Formula, Space group, System, Method, Remark, Result
zinc telluride, -, "[110], [001] shear strain component = +3%", vdW-DF3-opt2, -, energy relative to the unstrained structure 2.499 meV per atom; shear stress τ 0.924 GPa
orthorhombic AlBNP, #26, +1% (001) biaxial strain, r²SCAN, -, energy relative to the unstrained structure 2.414 meV per atom; mean in-plane stress σ∥ (positive = tensile) 3.415 GPa
BaSr3Zn2, P4mm, +2% uniaxial strain along [001], SevenNet-0 (machine-learned potential), -, energy relative to the unstrained structure 1.213 meV per atom; uniaxial stress σ (positive in tension) 0.528 GPa
tetragonal Mg2CaH6, #123, +0.8% (110) biaxial strain, PET-MAD-S 1.6 (machine-learned potential), -, energy relative to the unstrained structure 0.497 meV per atom; mean in-plane stress σ∥ (positive = tensile) 0.834 GPa
tetragonal Zn2CdSTe2, #119, -3% axial strain in the [001] direction, Stillinger-Weber (force field), -, energy relative to the unstrained structure 3.601 meV per atom; uniaxial stress σ (positive in tension) -1.399 GPa
chalcopyrite magnesium silicon phosphide, #122, "[001] axis strained by -2.25%, remaining dimensions unchanged", PBEsol, -, energy relative to the unstrained structure 2.593 meV per atom; uniaxial stress σ (positive in tension) -1.766 GPa
Ca2CdIBr5, Cm, "+2.4% uniaxial strain along [010], other dimensions held", vdW-DF-C09, -, energy relative to the unstrained structure 2.674 meV per atom; uniaxial stress σ (positive in tension) 1.141 GPa
monoclinic SnCdS2, #12, +2.4% (001) biaxial strain, CHGNet 0.3.0 (machine-learned potential), -, energy relative to the unstrained structure 3.454 meV per atom; mean in-plane stress σ∥ (positive = tensile) 0.734 GPa
zinc-blende AlAs, F-43m, +4.5% shear strain between [001] and [110], LDA, -, energy relative to the unstrained structure 7.660 meV per atom; shear stress τ 2.412 GPa
tetragonal NbZrAs, #139, -0.8% (001) biaxial strain, r²SCAN, doubtful, energy relative to the unstrained structure 2.562 meV per atom
orthorhombic ordered Al0.8Ga0.2N, #71, "(001) in-plane biaxial strain of -3.6%, no out-of-plane cell relaxation", r²SCAN, -, energy relative to the unstrained structure 53.59 meV per atom; mean in-plane stress σ∥ (positive = tensile) -30.48 GPa
cinnabar (mercuric sulfide), -, +1.6% (11-20) biaxial strain, rVV10, -, energy relative to the unstrained structure 1.958 meV per atom; mean in-plane stress σ∥ (positive = tensile) 0.760 GPa
tetragonal Al2GaInP4, #111, +1.6% axial strain in the [001] direction, TM, -, energy relative to the unstrained structure 1.129 meV per atom; uniaxial stress σ (positive in tension) 1.101 GPa
tetragonal Sc4SiSe3, #139, -2% axial strain in the [100] direction, PET-OMAD-S (machine-learned potential), -, energy relative to the unstrained structure 5.594 meV per atom; uniaxial stress σ (positive in tension) -4.718 GPa
MgTl2SiSe4, I-42m, "+2% biaxial strain in the (001) plane, other dimensions held", PET-OMAD-S (machine-learned potential), -, energy relative to the unstrained structure 3.733 meV per atom; mean in-plane stress σ∥ (positive = tensile) 1.106 GPa
orthorhombic iron monoaluminide, #74, +2% (001) biaxial strain, PET-OMat-S (machine-learned potential), -, energy relative to the unstrained structure 6.976 meV per atom; mean in-plane stress σ∥ (positive = tensile) 4.376 GPa
rhombohedral Hg4MgS4Se, #160, -1.6% (0001) biaxial strain, PBEsol+D3(BJ), -, energy relative to the unstrained structure 3.319 meV per atom; mean in-plane stress σ∥ (positive = tensile) -1.288 GPa
Si4GeSn3, Pmm2, -0.8% biaxial strain in the (010) plane, r²SCAN, -, energy relative to the unstrained structure 1.580 meV per atom; mean in-plane stress σ∥ (positive = tensile) -1.257 GPa
gamma-InSe, R3m, +1.5% uniaxial strain along [1-100], rev-vdW-DF2, -, energy relative to the unstrained structure 1.003 meV per atom; uniaxial stress σ (positive in tension) 0.766 GPa
MgTe, R3m, "+1% biaxial strain in the (0001) plane, other dimensions held", r²SCAN, -, energy relative to the unstrained structure 1.809 meV per atom; mean in-plane stress σ∥ (positive = tensile) 0.839 GPa
cubic ordered Mg0.75Hg0.25S, #215, +1% (110) biaxial strain, vdW-DF-cx, -, energy relative to the unstrained structure 1.278 meV per atom; mean in-plane stress σ∥ (positive = tensile) 0.876 GPa
PH4Br, P4/nmm, +3% shear strain between [100] and [001], MACE-MPA-0+D3(BJ) (machine-learned potential), -, energy relative to the unstrained structure 0.705 meV per atom; shear stress τ 0.565 GPa
thortveitite (Sc2Si2O7), C2/m, +1.5% biaxial strain in the (100) plane, PBEsol, -, energy relative to the unstrained structure 3.886 meV per atom; mean in-plane stress σ∥ (positive = tensile) 3.615 GPa
tetragonal Pd3Sc2Mg, #123, +2.4% axial strain in the [110] direction, PBEsol, -, energy relative to the unstrained structure 3.962 meV per atom; uniaxial stress σ (positive in tension) 3.066 GPa